Simulation summary

Task: estimate the PBEsol result for Te (space group Pm-3m).
Answer: unit-cell parameter a 3.142 angstrom, ρ 6.830 g/cm^3 and mean NN distance 3.142 angstrom
As measured, Te (hcp) has a density of 6240 kg/m³.

Task: estimate the PBEsol result for GeSiN2O (space group Cc) (ε_[010] = +1%, uniaxial).
Answer: unit-cell parameter a 9.129 angstrom, length of lattice vector b 5.702 angstrom, lattice parameter c 4.988 angstrom, ρ 3.703 g/cm^3, mean NN distance 1.699 angstrom and shortest bond length from Ge to its first coordination sphere 1.765 angstrom

Task: estimate the PBE result for Ti3Co3Ge2Si (space group P-62m) (under biaxial strain of +1% in the (0001) plane).
Answer: unit-cell parameter a 6.226 angstrom, lattice parameter c 3.645 angstrom, ρ 6.700 g/cm^3, mean NN distance 2.453 angstrom, shortest bond length from Ti to its first coordination sphere 2.608 angstrom and d_max from Ti to its first coordination shell 3.231 angstrom

Q: What does rev-vdW-DF2 give for GaAl2BN4 (space group Pmm2) (at 4 GPa)?
A: The unit-cell parameter a is 2.962 angstrom, the length of lattice vector b is 6.203 angstrom, the lattice parameter c is 5.279 angstrom, the ρ is 3.262 g/cm^3, the mean NN distance is 1.667 angstrom and the shortest bond length from B to its first coordination sphere is 1.470 angstrom.